First-principles data

(11-20) trigonal InAlPSb surface (space group P3m1), 8.5 Å thin film | PBEsol+D3(BJ) | theoretical smallest direct gap: 1.319 eV
(010) monoclinic BaCF surface (space group C2/m), 6.5 Å thin film | DFT-PBEsol | theoretical smallest direct gap: 2.975 eV
monoclinic ScInAl2N4 (space group C2/m) | r2SCAN+rVV10 | theoretical smallest direct gap: 2.490 eV
Na3TaS4 (space group I-42m), (100) surface, 15.4 Å film | HISS | theoretical smallest direct gap: 3.221 eV